Calculated properties

[ωB97M-V//ωB97X-D3(BJ)] gas-phase abstraction Cu(P(CH3)3)(acac) + Cl → Cu(CH3C(O)CHC(CH2)O)(P(CH3)3) + HCl, acac: acetylacetonate: ratio of the Eckart tunneling-corrected to the uncorrected rate constant for the highest TS at 100 °C = 1, ratio of the Eckart tunneling-corrected to the uncorrected rate constant for the highest TS at 200 °C = 1, ratio of the Eckart tunneling-corrected to the uncorrected rate constant for the highest TS at 300 °C = 1, ratio of the Eckart tunneling-corrected to the uncorrected rate constant for the highest TS at 400 °C = 1
[rev-vdW-DF2] (2×2)-O/Ru(0001), 0.25 ML in hcp hollow sites, band of the bend of CH bonded to two C and Pt (mixed with the C-C stretch of CH bonded to two C and Pt; the 5th highest in wavenumber of 7 such; one mode per cell) at the reacting site after the step Pt(MeCp)Me3 → Pt(MeCp)Me2* + Me*, 1.0 nm² supercell (remark: such values missed their lab check in r2SCAN+rVV10; the product may have lower forms): harm. freq. = 905 cm⁻¹
[HSE06 ΔSCF on r2SCAN+rVV10 geometries] clean m-HfO2(001), surface O atom (bonded to 2 Hf, and to Ta of the adsorbate; 0.1 Å above the adsorbate-free surface's top heavy atom) beside reacted Ta(NMe2)5 (split into C8H24N4Ta (on Hf and O) and C2H6N (on Hf)), areal coverage of 0.95 per square nanometer (remark: its lab check passed, but had no case like this; the surface is metastable, as it has a lower form; includes a rearrangement of the slab; other products may be lower): O 1s binding energy (referenced to the vacuum level of the adsorbate-free surface, calibrated to one measured line) = 536.06 eV, O 1s binding energy shift relative to the substrate peak = 0.02 eV
[rev-vdW-DF2] InGaZnO4 (amorphous, surface OH: 6.9 nm⁻²), band of the Si-H stretch of SiH3 bonded to O (the 2nd highest in wavenumber of 3 such; one mode per cell) at the reacting site before the step O-H* + O-SiH3* → (O)2SiH2* + H2 (earlier: SiH3(NiPr2) binds at O-H and loses NiPr2 as HNiPr2), 1.2 nm² supercell (remark: not checked against measurements; one small patch, and a learned potential made the glass): absolute IR intensity A per cell (E-field perpendicular to the surface) = 27 km/mol
[G0W0@ωB97X-D3(BJ)//ωB97X-D3(BJ)] gaseous Co(NH2)(chd), name: amido(1,3-cyclohexadiene)cobalt (remark: not checked against measurements; a ground state's spin is unsure): binding energy of the occupied level numbered 1 from the HOMO, degenerate sets counted once = 7.1 eV, binding energy of the occupied level numbered 2 from the HOMO, degenerate sets counted once = 7.2 eV, binding energy of the occupied level numbered 3 from the HOMO, degenerate sets counted once = 7.6 eV, binding energy of the occupied level numbered 4 from the HOMO, degenerate sets counted once = 8.0 eV, binding energy of the occupied level numbered 5 from the HOMO, degenerate sets counted once = 8.1 eV, binding energy of the occupied level numbered 6 from the HOMO, degenerate sets counted once = 8.6 eV
[r2SCAN meta-GGA] Ni2Al3 (P-3m1), Ag migration by the vacancy mechanism, on Al's site, paired with a vacancy of Al (remark: not checked against measurements; the host rearranges differently round the pair and the lone vacancy; in the lowest pair an atom of Ni has filled the Al vacancy and left its own site empty): solute–vacancy binding energy (positive = attractive) = 0.20 eV
[LDA on r2SCAN+rVV10 geometries] slab of Pca2_1 Hf0.5Zr0.5O2(111) in contact on both sides with the (111) surface of short-circuited rhodium electrodes, 6 cation planes thick, ordered alloy, fcc Rh strained to fit the film, abrupt single-domain model, polarization counted from cubic fluorite, with 1 O added for each outermost cation at its top interface (remark: not checked against measurements; such voltages were far off in lab checks, mostly with the wrong sign): (φn^top − φn^bottom)/e at zero displacement field = 0.58 V
[DFT (PBEsol)] Mo5Si3 (I4/mcm), W5Si3 prototype, fully relaxed shear in the (010)[001] slip system: true (Cauchy) shear stress when sheared by 1.4% = 1.59 GPa, true (Cauchy) shear stress when sheared by 3.5% = 3.94 GPa, true (Cauchy) shear stress when sheared by 7% = 7.68 GPa, true (Cauchy) shear stress when sheared by 10.5% = 11.1 GPa, true (Cauchy) shear stress when sheared by 14% = 13.9 GPa, true (Cauchy) shear stress when sheared by 17.5% = 15.8 GPa